DFT-PBEsol run on CdInAlO4 (11-20) (space group No. 160), 8.4 Å thick film finished: electron affinity = 4.70 eV
DFT (LDA) run on Bi3Se4 (space group No. 166), atomically thin sheet, 2L finished: work function = 4.76 eV
rev-vdW-DF2 run on W3Ge2Si4 (010) (space group No. 42), 6.9 Å thick film finished: theoretical band gap = 0.00 eV
hybrid DFT (HSE06) run on calcium magnesium silicide (CaMgSi) (space group No. 62), (001) facet, 8.2 Å thick film finished: electron affinity = 2.26 eV